{"formula": "amorphous InGaZnO4 of low density (5.53 g/cm³)", "case": "O atom (bonded to 1 In, 1 Ga and 2 Zn; to 1 In, 1 Ga and 1 Zn without the defect; 3.92 Å from the defect) at an O vacancy (charge 0; the missing O was bonded to 3 In and 1 Ga; nearest metals In at 2.2 Å, Ga at 2.2 Å, In at 2.4 Å, In at 2.8 Å and In at 3.0 Å)", "xc": "HSE06 on r²SCAN geometries", "remark": "such values missed their lab check; a learned potential made the glass", "oxygen-17 quadrupolar coupling C_Q [MHz]": 5.14}
{"formula": "bare Ru(0001)", "case": "reaction MoO2Cl2 → MoO2Cl* + Cl* at a full inhibitor layer of butanal (bound by butanal → C4H7O* + ½ H2; 3.8 per nm²), less one molecule per cell,, 1.57 nm² cell, gas at 10 Pa", "xc": "transition-state theory on rev-vdW-DF2//r²SCAN+rVV10", "remark": "not checked against measurements; the inhibitors move aside, over an unknown barrier; the product can fall back, so it assumes a further step that takes 1 s; with estimated vibrations", "log10 of the net turnover frequency in s⁻¹ at 250 °C, neglecting competing reactions": -1.9, "log10 of the net turnover frequency in s⁻¹ at 400 °C, neglecting competing reactions": -1.5, "log10 of the net turnover frequency in s⁻¹ at 550 °C, neglecting competing reactions": -1.2}
{"formula": "C54-TiSi2", "case": "Ru–vacancy pair moving on the Ti sublattice, path: the lowest for long-range travel along one line", "xc": "PBEsol", "remark": "not checked against measurements", "migration energy ΔEm [eV]": 4.27}
{"formula": "non-crystalline Ga2O3", "case": "O atom (bonded to 3 Ga; 3.12 Å from the defect) at an O vacancy holding one H (charge -1; as H on metal; the missing O was bonded to 4 Ga; nearest metals Ga at 1.9 Å, Ga at 2.1 Å, Ga at 2.2 Å, Ga at 2.3 Å and Ga at 3.2 Å)", "xc": "r2SCAN", "remark": "such values missed their lab check; a learned potential made the glass; metals trap two of the electrons, and in HSE06 such forms are almost never as stable as charge +1", "oxygen-17 quadrupolar coupling C_Q [MHz]": 5.43, "asymmetry ηQ of the quadrupole coupling tensor": 0.52}
{"formula": "pristine Mo(110)", "case": "reaction Mo(NtBu)2(NMe2)2 → Mo(NtBu)2(NMe2)* + NMe2* (Mo(NtBu)2(NMe2)2 = bis(tert-butylimido)bis(dimethylamido)molybdenum) at a full inhibitor layer of aniline (bound by aniline → C6H6N* + ½ H2; 2.6 per nm²), less one molecule per cell,, lateral cell area 1.54 nm², under 10 Pa of gas", "xc": "transition-state theory on r²SCAN+rVV10", "remark": "not checked against measurements; a product has no bond to the surface, and might desorb; an unconfirmed saddle; the product can fall back, so it assumes a further step that takes 1 s; with estimated vibrations", "log10 of the net turnover frequency in s⁻¹ at 150 °C, neglecting competing reactions": -4.4, "log10 of the net turnover frequency in s⁻¹ at 250 °C, neglecting competing reactions": -7.3, "log10 of the net turnover frequency in s⁻¹ at 350 °C, neglecting competing reactions": -9.2}
{"formula": "wurtzite GaN with Ca on 8.33% of the cation sites and Si on 8.33% of the cation sites", "case": "(0001) film at -2% biaxial strain, one quasi-random Ga40Ca4Si4N48 cell", "xc": "PBEsol", "remark": "not checked against measurements", "longitudinal wave velocity along the c axis at constant electric displacement [km/s]": 7.98}
{"formula": "Mo5Si3", "sg": "I4/mcm", "case": "(110) surface, outer planes as cut: Mo2/Mo2Si2/Mo2/Si at depths of 0.0/1.4/2.7/3.6 Å, axes: 9.7 × 9.7 × 4.9 Å", "xc": "optB88-vdW//rev-vdW-DF2", "remark": "not checked against measurements", "γ_surf (at mid-range chemical potentials) [J m-2]": 3.07}
{"formula": "a-SiN:H ([H] = 20 at.%, cell composition Si44N62H26)", "case": "one H2 molecule, at one cell's bottleneck, in a ring of 6 Si and 6 N atoms, centred 1.72 Å from the nearest atom of the undisturbed glass, closest contact H to H 1.76 Å, at the transition state", "xc": "r²SCAN+rVV10", "remark": "the glass is a bond-switching model", "maximum guest harmonic frequency in the frozen-host approximation [cm^-1]": 4540, "2nd highest harmonic frequency of the guest (host atoms fixed) [cm^-1]": 1040, "harmonic vibrational frequency of the guest's 3rd highest mode with the glass atoms frozen [cm^-1]": 750, "4th largest harmonic wavenumber of the guest species with the host immobilized [cm^-1]": 490, "5th largest harmonic wavenumber of the guest species with the host immobilized [cm^-1]": 410}
{"formula": "gaseous GeI2", "case": "name: diiodogermylene", "xc": "B2GP-PLYP-D3(BJ)//ωB97X-D3(BJ)", "remark": "not checked against measurements; probably a little low, as the bonds to iodine come out too short", "E(neutral) − E(anion) with both at the neutral equilibrium geometry [eV]": 1.55, "VDE (anion) [eV]": 1.88}
{"formula": "SiO2(101) (α-cristobalite, 4.9 NH2/nm²)", "case": "band of the scissor of NH2 bonded to Si (one mode per cell) at the reacting site after the step N-H* + Hf(NEtMe)4 → N-Hf(NEtMe)3* + HNEtMe, in-plane cell area of 1.6 nm²", "xc": "r²SCAN+rVV10", "remark": "not checked against measurements; one of several forms of this termination; the product may have lower forms", "absolute IR intensity A per cell (E-field perpendicular to the surface) [km/mol]": 11}
{"formula": "ZnSe", "case": "P in an interstitial position", "xc": "r²SCAN with HSE06 band edges", "remark": "a lower state may be missing; a further charge may be stable", "lowest stable net charge [e]": -1}
{"formula": "Hf-doped β-Ga2O3 (C2/m, 1.67% of Ga sites substituted, 6.3×10²⁰ cm⁻³)", "case": "neutral dopants periodically arranged on sites with 6-fold oxygen coordination, undoped lattice constants from r2SCAN, SOC omitted", "xc": "r2SCAN", "remark": "not checked against measurements", "n/ND": 1}
{"formula": "YMo6Se8", "sg": "R-3", "case": "r2SCAN structure", "xc": "PBEsol + Boltzmann transport with a constant mean free path", "remark": "not checked against measurements", "Δρ⊥/ρ0 (orbital, averaged over three axes, Bλ = 100 T·nm) [%]": 1.8, "Δρ⊥/ρ0 (orbital, averaged over three axes, Bλ = 1000 T·nm) [%]": 46, "orbital Δρ∥/ρ0 averaged over three axes at Bℓ = 100 T·nm [%]": 0.82, "orbital Δρ∥/ρ0 averaged over three axes at Bℓ = 1000 T·nm [%]": 28}
{"formula": "bare Mo(110) versus bare amorphous HfO2", "case": "initial uptake of MoO2Cl2 with no inhibitor, at 10 Pa precursor", "xc": "transition-state theory on optB88-vdW//r²SCAN+rVV10 (no better than guessing on published processes)", "remark": "r2SCAN+rVV10 missed its lab check on sticking probabilities; first steps on ideal surfaces, not a film's selectivity; one patch of a glass that a learned potential made; this approach missed its lab check on selectivity; uptake on Mo(110) may be too high; uptake on bare HfO2 may be too high", "log10 of the uptake rate on Mo(110) over that on bare HfO2 (250 °C)": 0.0, "log10 of the uptake rate on Mo(110) over that on bare HfO2 (400 °C)": 0.0}
{"formula": "Hf0.5Zr0.5O2 in the polar orthorhombic Pca2_1 structure with La replacing 12.5% and Ge replacing 6.25% of the cations, charge-balanced by vacancies on 3.12% of the O sites", "case": "zero pressure, one Hf13Zr13La4Ge2O62 SQS", "xc": "r²SCAN+rVV10", "average Born effective charge of La [e]": 4.30, "average Born effective charge of Hf [e]": 5.21, "average Born effective charge of Zr [e]": 5.27, "average Born effective charge of Ge [e]": 3.88, "average Born effective charge of O [e]": -2.60}
{"formula": "hydroxylated α-Al2O3(0001), with 15.3 bridging OH per nm²", "case": "Cl atom (in Cl2Hf; bonded to Hf; accepting an H bond from O) of the adsorbed product of the step O-H* + O-HfCl3* → (O)2HfCl2* + HCl (earlier: HfCl4 binds at O-H and loses Cl as HCl), coverage 0.73 per nm²", "xc": "r²SCAN ΔSCF on r²SCAN+rVV10 geometries", "remark": "its lab check passed, but had no case like this; the product may have lower forms", "Cl 2p3/2 core-level binding energy (CLBE, from the surface's pre-adsorption vacuum level, aligned to one measured peak) [eV]": 202.76}
{"formula": "germanium-doped tetragonal-phase ZrO2 (P42/nmc), doping level 6.25% of cation sites", "case": "zero pressure, one Zr30Ge2O64 SQS", "xc": "PBEsol", "remark": "not checked against measurements", "computed Eg (counting any defect levels) [eV]": 4.07}
{"formula": "EtI adsorbed on Si(100)-(2×1), with one Cl on each dimer atom", "case": "adsorbed without dissociation, 0.85/nm²", "xc": "RPBE-D3//r²SCAN+rVV10", "remark": "not checked against measurements", "ΔE_ads (negative means binding) [eV]": -0.27}
{"formula": "gas-phase reaction MnCp(CO)3 → MnCp(CO)2 + CO", "xc": "a collision-limit estimate on CCSD(T)//PBE0-D3(BJ)", "remark": "not checked against measurements; a ground state's spin is unsure", "log10(k∞,max/s⁻¹) at 200 °C": -6.3, "log10(k∞,max/s⁻¹) at 300 °C": -1.9, "log10(k∞,max/s⁻¹) at 400 °C": 1.1}
{"formula": "atomic F adsorbed on TiN(111), with a full layer of NH in the places of the next N", "case": "surface coverage 1.08 /nm²", "xc": "RPBE", "remark": "not checked against measurements; an idealized termination; a bond of the surface opens", "ΔE_ads (negative means binding) [eV]": -4.34, "adsorption energy relative to ½ F2 [eV]": -3.35}
{"formula": "gas-phase reaction WCl5 + C6H5OH → W(OC6H5)Cl4 + HCl", "case": "second reactant: a molecular model of a phenolic hydroxyl; surface modeled: an oxidised carbon mask, or a resist", "xc": "PBE0-D3(BJ)//ωB97X-D3(BJ)", "remark": "not checked against measurements; strong spin-orbit coupling is left out", "ΔrH(298 K) [kJ/mol]": -23.5}
{"formula": "interstitial Rh in amorphous Ru46W28N26", "case": "largest interstitial voids as initial sites, relaxed, arithmetic mean over sites", "xc": "r2SCAN", "remark": "not checked against measurements; a learned potential made the glass; the glass settled further at some sites", "E_sol vs. bulk Rh [eV]": 0.51}
{"formula": "slab model of the orthorhombic Pca21 HfO2 (101) surface (free-standing, 5 cation layers)", "case": "without surface passivation, polar axis along [001]", "xc": "LDA on r²SCAN+rVV10 geometries", "remark": "not checked against measurements; includes the effect of the field from its faces' net charge; it may have no barrier to the lower form; only metastable", "slab energy in excess of the bulk crystal divided by the total area of both surfaces [J m-2]": 2.252, "excess energy over the monoclinic bulk crystal (space group P21/c) [meV per cation]": 1071.8}
{"formula": "gas-phase reaction Ge(hmds)2 + NH3 → Ge(NH2)(hmds) + SiMe3(NHSiMe3)", "case": "hmds: bis(trimethylsilyl)amido", "xc": "PBE0-D3(BJ)", "absolute wavenumber of the transition state's imaginary normal mode [cm^-1]": 1302, "N···H separation in the TS structure for the bond undergoing scission [Å]": 1.265, "Ge···N separation in the TS structure for the bond undergoing scission [Å]": 2.291, "length of the incipient N-H bond at the first-order saddle point [Å]": 1.323, "length of the incipient Ge-N bond at the first-order saddle point [Å]": 2.045}